Computed values

Within r2SCAN+rVV10, GaTe3Y4 (Cmmm) is found to have a density of states at the Fermi level with spin-orbit coupling of 0.32 per eV per atom. Within DFT (r2SCAN), Al4Au3La2Ni (P-4m2) is found to have a density of states at the Fermi level with spin-orbit coupling of 0.56 per eV per atom. Within DFT (r2SCAN), CoHfMgRh (F-43m) is found to have a density of states at the Fermi level with spin-orbit coupling of 0.36 per eV per atom and a cohesive energy per atom with spin-orbit coupling (SOC) of 4.91 eV atom⁻¹. Within DFT (r2SCAN), Ba2Ge2Sn (Cmmm) is found to have a density of states at the Fermi level with spin-orbit coupling of 0.35 per eV per atom. Ca3LaPt8 (P3m1) was studied in DFT (r2SCAN), where its density of states at the Fermi level with spin-orbit coupling equals 0.61 per eV per atom and its cohesive energy per atom with spin-orbit coupling (SOC) equals 5.25 eV atom⁻¹. AuCuPdSc (I-4m2) was studied in DFT (r2SCAN), where its density of states at the Fermi level with spin-orbit coupling equals 0.39 per eV per atom. Within DFT (r2SCAN), MnCr2Te4 (Fdd2) is found to have a density of states at the Fermi level with spin-orbit coupling of 0.38 per eV per atom. Within DFT (r2SCAN), Ir7Zr (Fm-3m) is found to have a density of states at the Fermi level with spin-orbit coupling of 0.65 per eV per atom and a cohesive energy per atom with spin-orbit coupling (SOC) of 6.67 eV atom⁻¹. In2SnGeTe4 (P2/m) was studied in r2SCAN+rVV10, where its density of states at the Fermi level with spin-orbit coupling equals 0.41 per eV per atom. Within DFT (r2SCAN), BaAu3Si2 (C2/m) is found to have a density of states at the Fermi level with spin-orbit coupling of 0.24 per eV per atom. IrNi5 (Amm2) was studied in DFT (r2SCAN), where its density of states at the Fermi level with spin-orbit coupling equals 1.31 per eV per atom and its cohesive energy per atom with spin-orbit coupling (SOC) equals 4.82 eV atom⁻¹. Within r2SCAN+rVV10, BaNSnSr2 (P4/mmm) is found to have a density of states at the Fermi level with spin-orbit coupling of 0.73 per eV per atom. Nb2Pd2Pt (Immm) was studied in DFT (r2SCAN), where its density of states at the Fermi level with spin-orbit coupling equals 0.65 per eV per atom. Within DFT (r2SCAN), Au4InMn (P4/mmm) is found to have a density of states at the Fermi level with spin-orbit coupling of 0.29 per eV per atom. Within DFT (r2SCAN), Ag4La3Sn4 (Immm) is found to have a density of states at the Fermi level with spin-orbit coupling of 0.25 per eV per atom. Within r2SCAN+rVV10, BaLiPaSe3 (P21/m) is found to have a density of states at the Fermi level with spin-orbit coupling of 0.12 per eV per atom. Within DFT (r2SCAN), Sc6NiPt5 (Cmmm) is found to have a density of states at the Fermi level with spin-orbit coupling of 0.55 per eV per atom and a cohesive energy per atom with spin-orbit coupling (SOC) of 5.68 eV atom⁻¹. Within r2SCAN+rVV10, Pu3S8Tl4Zr (R-3m) is found to have a density of states at the Fermi level with spin-orbit coupling of 0.46 per eV per atom. Within DFT (r2SCAN), Au2BaSr2 (P21/m) is found to have a density of states at the Fermi level with spin-orbit coupling of 0.61 per eV per atom. Ni2Pt5V (Pbam) was studied in DFT (r2SCAN), where its density of states at the Fermi level with spin-orbit coupling equals 1.02 per eV per atom and its cohesive energy per atom with spin-orbit coupling (SOC) equals 5.22 eV atom⁻¹. Ga2Gd3HgMg3 (P-62m) was studied in DFT (r2SCAN), where its density of states at the Fermi level with spin-orbit coupling equals 0.36 per eV per atom. Within DFT (r2SCAN), AuCuHfTi (P4mm) is found to have a density of states at the Fermi level with spin-orbit coupling of 0.51 per eV per atom. Ca3MgSc3Te8 (R-3m) was studied in r2SCAN+rVV10, where its density of states at the Fermi level with spin-orbit coupling equals 0.28 per eV per atom. GaMg6Sn (Amm2) was studied in DFT (r2SCAN), where its density of states at the Fermi level with spin-orbit coupling equals 0.35 per eV per atom. Ir12Si7Y2 (P-3) was studied in DFT (r2SCAN), where its density of states at the Fermi level with spin-orbit coupling equals 0.24 per eV per atom and its cohesive energy per atom with spin-orbit coupling (SOC) equals 6.47 eV atom⁻¹. AcNa2PaSe4 (P2/m) was studied in r2SCAN+rVV10, where its density of states at the Fermi level with spin-orbit coupling equals 0.42 per eV per atom. Within DFT (r2SCAN), Ba3CaSb2O6 (P-3m1) is found to have a density of states at the Fermi level with spin-orbit coupling of 0.26 per eV per atom. Within DFT (r2SCAN), Sc10Sn4N3 (I4/mmm) is found to have a density of states at the Fermi level with spin-orbit coupling of 0.60 per eV per atom. ordered Hf0.5Ti0.5Mn2 (R3m) was studied in DFT (r2SCAN), where its density of states at the Fermi level with spin-orbit coupling equals 0.63 per eV per atom and its cohesive energy per atom with spin-orbit coupling (SOC) equals 4.06 eV atom⁻¹. Within r2SCAN+rVV10, Ag2AsAuTe4 (P2/m) is found to have a density of states at the Fermi level with spin-orbit coupling of 0.24 per eV per atom. AlAu2Hf2 (Cmmm) was studied in DFT (r2SCAN), where its density of states at the Fermi level with spin-orbit coupling equals 0.56 per eV per atom. Within DFT (r2SCAN), Ga2LaPt3 (P6/mmm) is found to have a density of states at the Fermi level with spin-orbit coupling of 0.31 per eV per atom.